First-principles data

CaZnAsI (space group P-3m1, no. 164) by rev-vdW-DF2 → volume 27 Å³ per atom
CaZrN$_{2}$ (space group I4$_{1}$/amd, no. 141) by r2SCAN meta-GGA → volume 13 Å³ per atom
YIr4Cd (space group F-43m) by r2SCAN meta-GGA → volume 17 Å³ per atom
glaserite-type Rb$_{3}$Lu(PO$_{4}$)$_{2}$ by r2SCAN meta-GGA → volume 16 Å³ per atom